Calculated properties

| Compound | System | Theory | Remark | Result |
|---|---|---|---|---|
| α-cristobalite SiO2(101) with 4.9 single silanols per nm² | gain peak (mostly the antisymmetric C-H stretch of CH3 bonded to C) in the infrared difference spectrum (after less before, reacting groups only, field normal to the surface, 20 cm-1 line width) of the step O-H* + SiMe3(NEt2) → O-SiMe2(NEt2)* + CH4, 1.6 nm² cell | r2SCAN+rVV10 | such values missed their lab check in r2SCAN+rVV10; the product may have lower forms | harmonic vibrational frequency 3104 cm^-1 |
| Ir(111) + 1/4 ML O (fcc hollows, 2×2) | band of the twist of CH2 bonded to C and Ir (mixed with the twist of CH2 bonded to two C; wag of CH2 bonded to C and Ir; one mode per cell) at the reacting site after the step Ru(EtCp)2 → C14H17Ru* + H* (Ru(EtCp)2 dissociates at a C-H bond of an ethyl's CH3), 1.0 nm² cell | rev-vdW-DF2 | such values missed their lab check in r2SCAN+rVV10; the product may have lower forms | harmonic vibrational frequency 1069 cm^-1 |
| pristine Mo(110) slab | band of the antisymmetric C-H stretch of CH3 bonded to three Mo (the higher in wavenumber of 2 such; one mode per cell) at the reacting site after the step NMe2* → NMe* + CH3* (earlier: NMe2 is adsorbed alone), 1.1 nm² cell | rev-vdW-DF2 | such values missed their lab check in r2SCAN+rVV10; the product may have lower forms | harmonic vibrational frequency 2760 cm^-1 |
| amorphous InGaZnO4 with 6.9 OH per nm² | band of the symmetric C-H stretch of CH3 bonded to C (one mode per cell) at the reacting site before the step O-H* + O-ZnEt* → (O)2Zn* + C2H6 (earlier: ZnEt2 binds at O-H and loses Et as C2H6), 1.2 nm² cell | rev-vdW-DF2 | such values missed their lab check in r2SCAN+rVV10; one small patch, and a learned potential made the glass | harmonic vibrational frequency 2916 cm^-1 |
| pristine Rh(111) slab | band of the bend of CH bonded to two C and Ru (the 2nd highest in wavenumber of 6 such; one mode per cell) at the reacting site after the step RuCp2 → Ru(C5H5)* + C5H5*, 1.0 nm² cell | PBEsol | such values missed their lab check in r2SCAN+rVV10; the product may have lower forms | harmonic vibrational frequency 1221 cm^-1 |
| ferroelectric orthorhombic hafnium oxide | C_O–C_O pair, charge -2, at a 3-fold site of O and a 4-fold site of O, C1 symmetry, local vibrational mode: the highest of 2, mainly a stretch of C-C | HSE06 at r2SCAN's lattice | its lab check passed, but had no case like this | harmonic frequency 1014 cm^-1 |
| (0001)-oriented α-Al2O3 with a hydroxylated surface (15.3 bridging OH sites/nm²) | band of the Mo-Cl stretch of Cl bonded to Mo (the lower in wavenumber of 2 such; one mode per cell) at the reacting site after the step O-MoCl4* + H2O → O-MoCl3(OH)* + HCl (earlier: MoCl5 binds at O-H and loses Cl as HCl), 1.4 nm² cell | PBEsol | such values missed their lab check in r2SCAN+rVV10; the product may have lower forms; less sure, as it couples to atoms that were held | harmonic vibrational frequency 310 cm^-1 |
| bare Si(100), with buckled dimers (p(2×2)) | band of the C-C stretch of CH3 bonded to C (mixed with the N-C stretch of CH2 bonded to C and N; N-C stretch of CH3 bonded to N; the 2nd highest in wavenumber of 3 such; one mode per cell) at the reacting site after the step Hf(NEtMe)4 → Hf(NEtMe)3* + NEtMe*, 1.2 nm² cell | rev-vdW-DF2 | the product may have lower forms | harmonic vibrational frequency 978 cm^-1 |